We ran vdW-DF2 on Mo(CO)6 adsorbed on bare Ni(111) (coverage 1.20 per nm², intact) (remark: at best metastable, as a reacted form is lower in r2SCAN+rVV10) and found that its closest bonding distance of adsorbate C to surface Ni is 1.88 Å.

When an iron interstitial (Fe_i) in 4H-carborundum (4H polytype, neutral charge state, 2 unpaired electrons, directionally averaged) is calculated with HSE06 (partly with r2SCAN force constants) + T-matrix and Boltzmann transport (remark: the same calculation in r2SCAN missed its lab check; leaves out scattering by the defect's spin or reorientation; from a small supercell, whose images affect the defect strongly), the defect concentration giving ΔκL/κL,0 = −10% at room temperature is 1.8e+18 cm^-3 and the defect concentration giving ΔκL/κL,0 = −50% at room temperature is 3.1e+19 cm^-3.

When a shorted capacitor of tetragonal (P4mm) PbZr0.5Ti0.5O3 (001) between SrO-ended SrIrO3(001) electrodes (17 cation planes thick, ending in (Zr,Ti)O2, ordered alloy, cubic perovskite SrIrO3 strained to fit the film, abrupt single-domain model, planes counted from the interface that the polarization points away from) is calculated with r2SCAN+rVV10 (remark: not checked against measurements), the PDOS of cation plane 13 at the Fermi level is 1.8e-05 per eV per cation, the PDOS of cation plane 14 at the Fermi level is 2.9e-05 per eV per cation, the PDOS of cation plane 15 at the Fermi level is 0.00053 per eV per cation, the PDOS of cation plane 16 at the Fermi level is 0.0016 per eV per cation and the PDOS of cation plane 17 at the Fermi level is 0.022 per eV per cation.

When a Ge vacancy near the interface of SiO2 on relaxed Si0.75Ge0.25(001) (7.9 Å into Si0.75Ge0.25 from interface no. 1, site having 1 Ge and 3 Si atoms as bonding partners) is calculated with hybrid DFT (HSE06) (remark: one site in one model), the net spin moment, q = -3 is 1 Bohr magnetons, the closest Si···Ge approach across the vacancy at charge state -3 is 3.05 Å and the highest Hirshfeld atomic spin density, on Si, q = -3 is 0.30 Bohr magnetons.

We ran HSE06 ΔSCF on r2SCAN+rVV10 geometries on a surface Si atom (bonded to 3 Si, and to Zr of the adsorbate; 0.2 Å below the adsorbate-free surface's top heavy atom; one of 2 alike) beside intact adsorbed ZrCl4 on clean (100) surface of silicon with p(2×2) ordering of buckled dimers (surface coverage 0.85 nm⁻²) (remark: its lab check passed, but had no case like this; partly dissociated, with a bond stretched by over 18%; at best metastable, as a reacted form is lower) and found that its binding energy Eb of the silicon 2p3/2 level with respect to the vacuum level of the surface without adsorbates (calibrated to one measured line) is 103.56 eV and its Si 2p3/2 binding energy shift relative to the substrate peak is -0.73 eV.

We ran PBE0-D3(BJ)//ωB97X-D3(BJ) on the gas-phase dissociative ionization e⁻ + WCl2Br3 → WClBr3 + Cl⁺ + 2 e⁻ (remark: not checked against measurements) and found that its thermodynamic energy threshold E_thr at 0 K is 15.69 eV.

When cubic calcium difluoride in Fm-3m (CaF2 prototype, tensile axis ∥ [110], all other σij = 0) is calculated with DFT (r2SCAN) (remark: past the first instability in r2SCAN), the ΔV/V0 at 12.5% tensile strain is 6.2 %, the ΔV/V0 at 15% tensile strain is 7.8 %, the ΔV/V0 at 17.5% tensile strain is 9.5 %, the ΔV/V0 at 20% tensile strain is 11.3 %, the ΔV/V0 at 22.5% tensile strain is 13.3 % and the ΔV/V0 at 25% tensile strain is 15.2 %.

When tetraisopropoxohafnium adsorbed on a full inhibitor layer of acetylacetone (enol) (bound by Hacac → C5H7O2* + ½ H2; 2.7 per nm²), less one molecule per cell, on clean W(110) surface (1.48 nm² surface unit cell, gas-phase pressure of 10 Pa) is calculated with transition-state theory on rev-vdW-DF2//r2SCAN+rVV10 (remark: not checked against measurements; with estimated vibrations), the log10 of the equilibrium fractional coverage of the molecular (non-dissociated) precursor state at 250 °C, ignoring its reactions is -9.0.

When lone Bi atom on a one-layer-thick, defect-free h-BN membrane without a substrate is calculated with HSE06+rVV10 on r2SCAN+rVV10 geometries (remark: the same calculation in r2SCAN+rVV10 missed its lab check), the Eb at the lowest-energy site, relative to the free atom (positive = bound) is 0.19 eV and the transition-state energy relative to the isolated atom, for passage through the sheet is 11.10 eV.

We ran scalar-relativistic LDA on an isolated pair of neutral Be and B atoms (lowest electronic state found, classical scattering by the repulsive part of the potential, by centre-of-mass energy) (remark: not checked against measurements) and found that its momentum-transfer cross section at 100 eV is 0.867 Å², its momentum-transfer cross section at 300 eV is 0.360 Å², its momentum-transfer cross section at 1000 eV is 0.114 Å² and its momentum-transfer cross section at 3000 eV is 0.0298 Å².

We ran PBEsol ΔSCF on r2SCAN+rVV10 geometries on an N atom (bonded to 3 C, and to Cu of the surface) of intact adsorbed NMe3 on bare Cu(111) (coverage 1.14 per nm²) (remark: not checked against measurements) and found that its core-level N 1s binding-energy shift (relative to N bonded to 3 C in gaseous NMe3, after adding the adsorbate-free surface's work function) is 0.03 eV.

We ran PBE0-D3(BJ)//ωB97X-D3(BJ) on the electron-induced cleavage of a free Ir(SiH3)(CO)3 molecule into neutral Ir(CO)3, the SiH3⁺ fragment ion and 2 outgoing electrons (remark: not checked against measurements) and found that its thermodynamic energy threshold E_thr at 0 K is 11.30 eV.

When Ru at the Σ11 (113)[1-10] symmetric tilt grain boundary in fcc Ir (one solute atom per 0.86 nm²) is calculated with DFT (r2SCAN) (remark: not checked against measurements), the surface segregation energy from a substitutional site in bulk Ir, solute at its most stable site on either fracture surface (negative if bound) is -0.05 eV.

When the reaction N-H* + N-SiH(NMe2)2* → (N)2SiH(NMe2)* + HNMe2 (later ligand exchange; following N-H* + SiH(NMe2)3 → N-SiH(NMe2)2* + HNMe2; the grafted Si is bonded to one NH of the surface) on NH2/NH-terminated β-Si3N4(0001) (6.0 NH2 nm⁻², 6.0 NH nm⁻²) (surface supercell of 1.50 nm²) is calculated with r2SCAN+rVV10 (remark: this method missed its lab check on barriers; a lower path may exist; may be largely strain), the activation barrier is 2.37 eV, the activation energy of the reverse reaction starting from an intermediate is 1.32 eV and the energetic span δE, max(Ej − Ei) with state j after state i, desorption included is 2.37 eV.

We ran scalar-relativistic LDA on an isolated pair of neutral S and Ru atoms (lowest electronic state found, relative to the separate atoms) (remark: not checked against measurements) and found that its interaction energy ΔE_int at 1.2 Å is 33.75 eV, its interaction energy ΔE_int at 1.3 Å is 18.25 eV, its interaction energy ΔE_int at 1.4 Å is 8.587 eV, its interaction energy ΔE_int at 1.5 Å is 2.559 eV, its interaction energy ΔE_int at 1.6 Å is -1.120 eV and its interaction energy ΔE_int at 1.8 Å is -4.520 eV.

When the reaction Hacac → C5H7O2* + H* (Hacac = acetylacetone (enol)) on AlN(0001) slab in which three of every four top aluminum atoms carry NH2 and the fourth carries NH3 (1.00 nm² surface unit cell, gas-phase pressure of 10 Pa) is calculated with transition-state theory on ωB97M-V//r2SCAN+rVV10 (remark: r2SCAN+rVV10 missed its lab check on sticking probabilities; from a constrained structure, not a true saddle; the polar slab has an unscreened field; the product can fall back, so it assumes a further step that takes 1 s; with estimated vibrations), the log10 of net reaction events per site per second at 150 °C, disregarding competing reactions is -7.3, the log10 of net reaction events per site per second at 250 °C, disregarding competing reactions is -8.4, the log10 of net reaction events per site per second at 350 °C, disregarding competing reactions is -9.1 and the log10 of net reaction events per site per second at 450 °C, disregarding competing reactions is -9.6.

We ran HSE06 on r2SCAN geometries on a Ga atom (bonded to 4 O; 2.36 Å from the defect) at an O vacancy (charge +2; the missing O was bonded to 1 In, 1 Ga and 2 Zn; nearest metals Zn at 1.9 Å, Ga at 2.4 Å, Zn at 2.5 Å, In at 2.6 Å and Ga at 3.4 Å) in InGaZnO4 with an amorphous structure (remark: such values missed their lab check; a learned potential made the glass; includes a lasting rearrangement of the glass) and found that its ⁷¹Ga quadrupolar coupling constant C_Q is 19.1 MHz.

When the gas-phase reaction Hf(N(CH3)2)3Cp + Si(NH2)4 → Hf(NHSi(NH2)3)(N(CH3)2)3 + CpH (second reactant: a molecular model of an amino group; surface modeled: silicon nitride) is calculated with ωB97M-V//ωB97X-D3(BJ) (remark: another of the model's groups binds in the highest saddle, which may lie too low), the ratio of the Eckart tunneling-corrected to the uncorrected rate constant for the highest TS at 100 °C is 3.7, the ratio of the Eckart tunneling-corrected to the uncorrected rate constant for the highest TS at 200 °C is 2.2, the ratio of the Eckart tunneling-corrected to the uncorrected rate constant for the highest TS at 300 °C is 1.7 and the ratio of the Eckart tunneling-corrected to the uncorrected rate constant for the highest TS at 400 °C is 1.5.

We ran harmonic transition-state theory on RPBE//rev-vdW-DF2 on the W(CH2)* ⟶ W* + CH2* dissociation on the Si-terminated (112) facet of WSi2 (tetragonal phase) (remark: the surface itself rearranges) and found that its common logarithm of the rate constant of the back reaction in s⁻¹ per site, at 300 °C and unit coverages is 5.9.

When the gas-phase reaction SiH3(CH2SiMe3) → SiH2 + SiMe4 is calculated with ωB97M-V//PBE0-D3(BJ) (remark: this method missed its lab check), the one-step enthalpy of the transition state relative to the reactants at 298 K is 291.5 kJ mol⁻¹, the one-step free-energy barrier, ΔG‡, at T = 298 K and p = 1 bar is 292 kJ mol⁻¹, the one-step free-energy barrier, ΔG‡, at T = 500 K and p = 1 bar is 291 kJ mol⁻¹ and the one-step free-energy barrier, ΔG‡, at T = 700 K and p = 1 bar is 291 kJ mol⁻¹.

When As on Sb's site at the intrinsic stacking fault on (111) in InSb in F-43m (charge 0, relative to its site in the bulk) is calculated with HSE06 on r2SCAN geometries (VASP) (remark: not checked against measurements), the site energy at 0.5 Å from the fault center toward the anion face (hexagonal stacking) is 0.009 eV, the E_site at d = 3.3 Å from the fault center (cation-face side, hexagonal layer) is 0.008 eV and the relative energy of the site in a cubic-stacked layer 4.3 Å from the fault centre towards the anion-terminated face is 0.006 eV.

We ran B2GP-PLYP-D3(BJ)//ωB97X-D3(BJ) on the gas-phase dissociative ionization e⁻ + Te(OH)(OMe) → Te(OH) + OCH3⁺ (rearranged) + 2 e⁻ (remark: not checked against measurements) and found that its thermodynamic energy threshold E_thr at 0 K is 9.53 eV.

We ran PBEsol on r2SCAN geometries on an extra Mo atom in amorphous silicon oxycarbide with 9% C and no H (charge +3, Fermi level at mid-gap, mean over cells' lowest sites) (remark: not checked against measurements; the glass is a bond-switching model) and found that its solution energy relative to bulk Mo is 8.08 eV and its E_sol (ref. free Mo atom) is 0.96 eV.

When the gas-phase dissociation RhCp(CO)(py)⁺ → RhCp(CO)⁺ + pyridine (py: pyridine) is calculated with ωB97M-V//ωB97X-D3(BJ) (remark: not checked against measurements), the energy of dissociation at 0 K is 2.24 eV.

When the rupture of the Si–O bond of the HSQ model compound SiH3–OSiH3 by the HF2⁻ anion in aqueous media (associative attack at 1 molar etchant, with 3 more water molecules included explicitly) is calculated with r2SCAN-D4/SMD//B3LYP-D4 (remark: this method missed its lab check; the change with temperature is unreliable), the log10 of the per-bond transition state theory rate in s⁻¹ at 80 °C in 1 M etchant is 3.2.

When a Ga atom (bonded to 4 O; 3.63 Å from the defect) at an O vacancy (charge +2; the missing O was bonded to 2 In and 1 Ga; nearest metals Ga at 2.0 Å, In at 2.0 Å, In at 2.9 Å, In at 3.4 Å and Ga at 3.5 Å) in non-crystalline In–Ga–Zn oxide with [In]:[Ga]:[Zn] = 1:2:1 is calculated with HSE06 on r2SCAN geometries (remark: such values missed their lab check; a learned potential made the glass; includes a lasting rearrangement of the glass), the ⁷¹Ga quadrupolar coupling constant C_Q is 14.3 MHz.

We ran PBEsol ΔSCF on r2SCAN+rVV10 geometries on a Si atom (in C3H9Si; bonded to 3 C, and to Pd of the surface) of the adsorbed product of the step SiMe3(NMe2) → SiMe3* + NMe2* on clean Pd(111) surface (surface coverage 0.95 nm⁻²) (remark: not checked against measurements; the product may have lower forms) and found that its core-level Si 2p3/2 binding-energy shift (relative to Si bonded to N and 3 C in gaseous SiMe3(NMe2), after adding the adsorbate-free surface's work function) is -1.15 eV.

When the reaction Ru(CH3)Cp(CO)2* + O* → Ru(CH3)(CO)2* + cyclo[CH(O)CHCHCHCH]* on Ru(0001) is calculated with harmonic transition-state theory on optB88-vdW//rev-vdW-DF2 (remark: the same calculation in rev-vdW-DF2 missed its lab check on barriers; only an estimate, as no saddle converged), the log10(kf/s⁻¹) at 200 °C, per site at unit coverages is -5.5, the log10(kf/s⁻¹) at 300 °C, per site at unit coverages is -2.2, the log10(kf/s⁻¹) at 400 °C, per site at unit coverages is 0.2 and the common logarithm of the rate constant of the back reaction in s⁻¹ per site, at 300 °C and unit coverages is 1.9.

When the gas-phase DEA reaction ZrH3Cl + e⁻ → ZrH3 + Cl⁻ is calculated with CCSD(T)//ωB97X-D3(BJ) (remark: not checked against measurements), the thermodynamic energy threshold E_thr at 0 K is 1.77 eV.

When the 36 Zn atoms in non-crystalline In–Ga–Zn oxide with [In]:[Ga]:[Zn] = 5:1:6 (no defects, quench #4) is calculated with HSE06 on r2SCAN geometries (remark: such values missed their lab check; a learned potential made the glass), the all-site mean magnitude of C_Q (eQV_zz/h) for ⁶⁷Zn is 20.6 MHz, the magnitude of the ⁶⁷Zn quadrupole coupling constant C_Q averaged over the 28 atoms with 4 O nearest neighbors is 21.1 MHz and the magnitude of the ⁶⁷Zn quadrupole coupling constant C_Q averaged over the 8 atoms with 5 O nearest neighbors is 19.0 MHz.

We ran r2SCAN+rVV10 on GaN (wurtzite), B content 16.7% of cation sites (film orientation (0001), 0% biaxial strain, single quasi-random Ga40B8N48 supercell, mono-domain) (remark: not checked against measurements; functionals disagree widely) and found that its e33 is -0.02 C/m2.

When NH2-covered Al/Co-terminated CoAl(110) (A = 0.91 nm²) is calculated with rev-vdW-DF2 (remark: the surface itself rearranges; at best metastable in rev-vdW-DF2), the Φ(θ = 14.3 nm⁻²) is 3.17 eV, the adsorbate Bader charge, averaged over the adlayer, at 14.3 adsorbates/nm² is -0.68 e, the Φ(θ = 15.4 nm⁻²) is 2.93 eV and the adsorbate Bader charge, averaged over the adlayer, at 15.4 adsorbates/nm² is -0.65 e.